DFT results

Sc3RuGa2AlGe2 (Amm2) was studied in r2SCAN meta-GGA, where its Ge-4p N(E$_{F}$) per eV per Ge atom equals 0.087.
PdAu4Zn (C2/m) was studied in r2SCAN meta-GGA, where its Pd-4d N(E$_{F}$) per eV per Pd atom equals 0.23, its Au-5d N(E$_{F}$) per eV per Au atom equals 0.070 and its Zn-3d N(E$_{F}$) per eV per Zn atom equals 0.004.
Within r2SCAN meta-GGA, TiRhGa (P$\bar{6}$2m) is found to have a Ti-3d N(E$_{F}$) per eV per Ti atom of 0.55, a Rh-4d N(E$_{F}$) per eV per Rh atom of 0.14, a Ga-4s N(E$_{F}$) per eV per Ga atom of 0.009 and a Ga-4p N(E$_{F}$) per eV per Ga atom of 0.12.
Y$_{3}$Se$_{2}$S$_{2}$ (C2/m) was studied in r2SCAN+rVV10, where its Y-4d N(E$_{F}$) per eV per Y atom equals 0.57, its Se-4p N(E$_{F}$) per eV per Se atom equals 0.053 and its S-3p N(E$_{F}$) per eV per S atom equals 0.055.
Within r2SCAN meta-GGA, BaCuGe (Pnma) is found to have a Ba-5d N(E$_{F}$) per eV per Ba atom of 0.40, a Cu-3d N(E$_{F}$) per eV per Cu atom of 0.20, a Ge-4s N(E$_{F}$) per eV per Ge atom of 0.027 and a Ge-4p N(E$_{F}$) per eV per Ge atom of 0.81.
La$_{7}$SnCl$_{12}$ (R$\bar{3}$) was studied in r2SCAN+rVV10, where its La-5d N(E$_{F}$) per eV per La atom equals 0.18, its La-4f N(E$_{F}$) per eV per La atom equals 0.049, its Sn-5s N(E$_{F}$) per eV per Sn atom equals 0.002, its Sn-5p N(E$_{F}$) per eV per Sn atom equals 0.052 and its Cl-3p N(E$_{F}$) per eV per Cl atom equals 0.006.
Within r2SCAN meta-GGA, CePt2In7 (I4/mmm) is found to have a Ce-5d N(E$_{F}$) per eV per Ce atom of 0.49, a Ce-4f N(E$_{F}$) per eV per Ce atom of 0.72, a Pt-5d N(E$_{F}$) per eV per Pt atom of 0.14, an In-5s N(E$_{F}$) per eV per In atom of 0.040 and an In-5p N(E$_{F}$) per eV per In atom of 0.23.
LaY2Pt2 (P4/mbm) was studied in r2SCAN meta-GGA, where its La-5d N(E$_{F}$) per eV per La atom equals 1.38, its La-4f N(E$_{F}$) per eV per La atom equals 0.14, its Y-4d N(E$_{F}$) per eV per Y atom equals 0.91 and its Pt-5d N(E$_{F}$) per eV per Pt atom equals 0.15.
Cu1 Ga2 Ni1 Y1 (I-4m2, #119) was studied in r2SCAN meta-GGA, where its Y-4d N(E$_{F}$) per eV per Y atom equals 0.91, its Ni-3d N(E$_{F}$) per eV per Ni atom equals 0.76, its Cu-3d N(E$_{F}$) per eV per Cu atom equals 0.15, its Ga-4s N(E$_{F}$) per eV per Ga atom equals 0.048 and its Ga-4p N(E$_{F}$) per eV per Ga atom equals 0.45.
Within r2SCAN meta-GGA, CaCo$_{12}$B$_{6}$ (R$\bar{3}$m) is found to have a Ca-3d N(E$_{F}$) per eV per Ca atom of 0.13, a Co-3d N(E$_{F}$) per eV per Co atom of 0.71 and a B-2p N(E$_{F}$) per eV per B atom of 0.15.
La$_{2}$Rh$_{12}$Si$_{7}$ (P$\bar{6}$) was studied in r2SCAN meta-GGA, where its La-5d N(E$_{F}$) per eV per La atom equals 0.27, its La-4f N(E$_{F}$) per eV per La atom equals 0.033, its Rh-4d N(E$_{F}$) per eV per Rh atom equals 0.36 and its Si-3p N(E$_{F}$) per eV per Si atom equals 0.18.
Within r2SCAN meta-GGA, La$_{2}$CoGa$_{6}$ (Fm$\bar{3}$m) is found to have a La-5d N(E$_{F}$) per eV per La atom of 0.39, a La-4f N(E$_{F}$) per eV per La atom of 0.066, a Co-3d N(E$_{F}$) per eV per Co atom of 0.91, a Ga-4s N(E$_{F}$) per eV per Ga atom of 0.025 and a Ga-4p N(E$_{F}$) per eV per Ga atom of 0.16.
FeNi$_{3}$P$_{2}$ (Ibam) was studied in r2SCAN meta-GGA, where its Fe-3d N(E$_{F}$) per eV per Fe atom equals 0.32, its Ni-3d N(E$_{F}$) per eV per Ni atom equals 0.29 and its P-3p N(E$_{F}$) per eV per P atom equals 0.098.
HgMnF$_{2}$ (R$\bar{3}$m) was studied in r2SCAN+U+rVV10, where its Hg-5d N(E$_{F}$) per eV per Hg atom equals 0.00, its Mn-3d N(E$_{F}$) per eV per Mn atom equals 0.00 and its F-2p N(E$_{F}$) per eV per F atom equals 0.00.
CoPtSb$_{6}$ (C2/m) was studied in r2SCAN+rVV10, where its Co-3d N(E$_{F}$) per eV per Co atom equals 0.72, its Pt-5d N(E$_{F}$) per eV per Pt atom equals 0.33, its Sb-5s N(E$_{F}$) per eV per Sb atom equals 0.088 and its Sb-5p N(E$_{F}$) per eV per Sb atom equals 0.26.
Within r2SCAN meta-GGA, YIr$_{2}$GaSi (P4/nmm) is found to have an Y-4d N(E$_{F}$) per eV per Y atom of 0.71, an Ir-5d N(E$_{F}$) per eV per Ir atom of 0.42, a Ga-4s N(E$_{F}$) per eV per Ga atom of 0.049, a Ga-4p N(E$_{F}$) per eV per Ga atom of 0.59 and a Si-3p N(E$_{F}$) per eV per Si atom of 0.24.
Within r2SCAN meta-GGA, TaCr (P6$_{3}$/mmc) is found to have a Ta-5d N(E$_{F}$) per eV per Ta atom of 0.44 and a Cr-3d N(E$_{F}$) per eV per Cr atom of 0.70.
Tb$_{3}$Rh$_{4}$Ge$_{13}$ (Pm$\bar{3}$n) was studied in r2SCAN meta-GGA, where its Tb-5d N(E$_{F}$) per eV per Tb atom equals 0.27, its Rh-4d N(E$_{F}$) per eV per Rh atom equals 0.19, its Ge-4s N(E$_{F}$) per eV per Ge atom equals 0.039 and its Ge-4p N(E$_{F}$) per eV per Ge atom equals 0.23.
AgSn2GeTe4 (P2/m) was studied in r2SCAN+rVV10, where its Ag-4d N(E$_{F}$) per eV per Ag atom equals 0.077, its Sn-5s N(E$_{F}$) per eV per Sn atom equals 0.17, its Sn-5p N(E$_{F}$) per eV per Sn atom equals 0.083, its Ge-4s N(E$_{F}$) per eV per Ge atom equals 0.057, its Ge-4p N(E$_{F}$) per eV per Ge atom equals 0.11 and its Te-5s N(E$_{F}$) per eV per Te atom equals 0.011.
Y$_{2}$Ir$_{3}$PtGe$_{4}$ (P$\bar{4}$m2) was studied in r2SCAN meta-GGA, where its Y-4d N(E$_{F}$) per eV per Y atom equals 0.48, its Ir-5d N(E$_{F}$) per eV per Ir atom equals 0.33, its Pt-5d N(E$_{F}$) per eV per Pt atom equals 0.19, its Ge-4s N(E$_{F}$) per eV per Ge atom equals 0.021 and its Ge-4p N(E$_{F}$) per eV per Ge atom equals 0.23.
Nb$_{2}$VRh (P4$_{2}$/mmc) was studied in r2SCAN meta-GGA, where its Nb-4d N(E$_{F}$) per eV per Nb atom equals 0.58, its V-3d N(E$_{F}$) per eV per V atom equals 1.17 and its Rh-4d N(E$_{F}$) per eV per Rh atom equals 0.45.
Within r2SCAN meta-GGA, CaNi$_{2}$RhGa$_{4}$ (R$\bar{3}$m) is found to have a Ca-3d N(E$_{F}$) per eV per Ca atom of 0.24, a Ni-3d N(E$_{F}$) per eV per Ni atom of 0.56, a Rh-4d N(E$_{F}$) per eV per Rh atom of 0.53, a Ga-4s N(E$_{F}$) per eV per Ga atom of 0.061 and a Ga-4p N(E$_{F}$) per eV per Ga atom of 0.27.
Within r2SCAN meta-GGA, Ca$_{2}$IrCu$_{2}$ (C2/c) is found to have a Ca-3d N(E$_{F}$) per eV per Ca atom of 0.22, an Ir-5d N(E$_{F}$) per eV per Ir atom of 0.53 and a Cu-3d N(E$_{F}$) per eV per Cu atom of 0.10.
ScCoAl (P-62m) was studied in r2SCAN meta-GGA, where its Sc-3d N(E$_{F}$) per eV per Sc atom equals 0.50, its Co-3d N(E$_{F}$) per eV per Co atom equals 0.60 and its Al-3p N(E$_{F}$) per eV per Al atom equals 0.41.
K2U2ZrS6 (C2/m) was studied in r2SCAN+rVV10, where its U-6d N(E$_{F}$) per eV per U atom equals 0.065, its U-5f N(E$_{F}$) per eV per U atom equals 0.48, its Zr-4d N(E$_{F}$) per eV per Zr atom equals 0.11 and its S-3p N(E$_{F}$) per eV per S atom equals 0.028.
Within r2SCAN meta-GGA, YPd$_{2}$Sb$_{2}$ (P4/nmm) is found to have an Y-4d N(E$_{F}$) per eV per Y atom of 0.72, a Pd-4d N(E$_{F}$) per eV per Pd atom of 0.35, a Sb-5s N(E$_{F}$) per eV per Sb atom of 0.075 and a Sb-5p N(E$_{F}$) per eV per Sb atom of 0.51.
Within r2SCAN meta-GGA, MgPdAl (Pnma) is found to have a Pd-4d N(E$_{F}$) per eV per Pd atom of 0.14 and an Al-3p N(E$_{F}$) per eV per Al atom of 0.49.
Within r2SCAN meta-GGA, FeNi$_{2}$Cu (Pmmm) is found to have a Fe-3d N(E$_{F}$) per eV per Fe atom of 0.62, a Ni-3d N(E$_{F}$) per eV per Ni atom of 0.44 and a Cu-3d N(E$_{F}$) per eV per Cu atom of 0.14.
Ta$_{3}$Nb$_{4}$Au (Pmmm) was studied in r2SCAN meta-GGA, where its Ta-5d N(E$_{F}$) per eV per Ta atom equals 0.75, its Nb-4d N(E$_{F}$) per eV per Nb atom equals 0.99 and its Au-5d N(E$_{F}$) per eV per Au atom equals 0.23.
Within r2SCAN meta-GGA, BaSr$_{2}$F$_{8}$ (Immm) is found to have a Ba-5d N(E$_{F}$) per eV per Ba atom of 0.022, a Sr-4d N(E$_{F}$) per eV per Sr atom of 0.025 and a F-2p N(E$_{F}$) per eV per F atom of 0.85.
Sc$_{4}$Mg$_{3}$Ag (P4/mmm) was studied in r2SCAN meta-GGA, where its Sc-3d N(E$_{F}$) per eV per Sc atom equals 1.08 and its Ag-4d N(E$_{F}$) per eV per Ag atom equals 0.065.
Y$_{2}$As (Cmcm) was studied in r2SCAN+rVV10, where its Y-4d N(E$_{F}$) per eV per Y atom equals 0.85, its As-4s N(E$_{F}$) per eV per As atom equals 0.006 and its As-4p N(E$_{F}$) per eV per As atom equals 0.070.